Within r2SCAN+rVV10, amorphous Sn68Al18In14 oxide (remark: a learned potential made the glass) is found to have a density of 6.194 g/cm³, a Young's modulus of 133.427 GPa, a mean coordination of the cations of 5.684, a mean bond length of 2.047 Å and a formation energy of -1.976 eV/atom.